| Crystal | Case | Theory | Remark | Result |
|---|---|---|---|---|
| (101) surface of α-cristobalite SiO$_{2}$ with 4.9 Q³ silanols/nm² | band of the O-H stretch of weakly hydrogen-bonded OH bonded to Si (the lower in wavenumber of 2 such; 3 modes per cell) at the reacting site before the step O-SiMe3* + AlCl3 → O-AlCl2* + SiMe3Cl (earlier: SiMe3(NMe2) binds at O-H and loses NMe2 as HNMe2), slab model with a cell area of 1.6 nm² | PBEsol | not checked against measurements; rough, from few k-points | IR intensity per cell summed over both in-plane directions 1600 km/mol |
| bare Si(001)-2×1 | band of the Si-Cl stretch of Cl bonded to Si (one mode per cell) at the reacting site after the step SiH3Cl(g) → SiH2Cl* + H* (at the two atoms of one dimer (bare Si and bare Ge)), slab model with a cell area of 2.4 nm² | r2SCAN+rVV10 | not checked against measurements; the product may have lower forms | infrared intensity per cell for polarization perpendicular to the surface 6.4 km/mol |